AgNiSe₂ in P6₃/mmc, No. 194 / r2SCAN meta-GGA / average Bader volume of Ag 25.7 Å³ / average Bader volume of Ni 10.5 Å³ / average Bader volume of Se 23.3 Å³
LaMgIn in Imma, No. 74 / r2SCAN meta-GGA / average Bader volume of La 27.6 Å³ / average Bader volume of Mg 12.1 Å³ / average Bader volume of In 39.4 Å³
MgAg6In5 in C2/m / r2SCAN meta-GGA / energy width ΔE of the hyperbolic window 0.00 eV / average interband contribution to Im(ε) in the 800–2500 nm range 44
Co₅PtSe₁₂ in C2/m, No. 12 / r2SCAN+rVV10 / density of states at the Fermi level 0.56 per eV per atom